Within PBE, Na4AuCuP2 (C2/m) (+1.5% biaxial strain in the (100) plane) is found to have a calculated band-gap energy of 0.52 eV.
Within HSEsol, Cd<sub>3</sub>Be<sub>3</sub>SSe<sub>5</sub> (P3m1) is found to have a calculated band-gap energy of 1.76 eV.
Within PBE, Zr<sub>3</sub>ScN (Cmcm) is found to have a calculated band-gap energy of 0.00 eV.
Ti<sub>3</sub>SiO<sub>8</sub> (C2/m) (same cell size and shape as Ge<sub>3</sub>SiO<sub>8</sub>) was studied in r2SCAN, where its calculated band-gap energy equals 1.93 eV.
Experiment gives unstrained BaS (Fm-3m) a band gap of 4.0 eV. rock-salt BaS (Fm-3m) (+1% axial strain in the [001] direction) was studied in HSE06, where its calculated band-gap energy equals 3.15 eV.
Ba3TiO5 (I4/mcm) (at 8 GPa) was studied in PBEsol, where its calculated band-gap energy equals 2.62 eV.
Within WC, Ag<sub>2</sub>PtGa (F-43m) is found to have a calculated band-gap energy of 0.00 eV.
Within HSE06@PBE, Ge<sub>3</sub>SiO<sub>8</sub> (P2/m) (biaxially strained by +1% in the (100) plane) is found to have a calculated band-gap energy of 4.05 eV.
AlIn<sub>3</sub>O<sub>6</sub> (R3) was studied in mBJ, where its calculated band-gap energy equals 3.37 eV.
Li2Pt4BiAsO8 (P4mm) was studied in HSE06@PBE, where its calculated band-gap energy equals 1.62 eV.
ZrTiSi<sub>4</sub> (F222) (shear strain of +1.12% between the [010] and [100] directions) was studied in PBE, where its calculated band-gap energy equals 0.00 eV.
TiGe (F-43m) was studied in HSEsol, where its calculated band-gap energy equals 0.67 eV.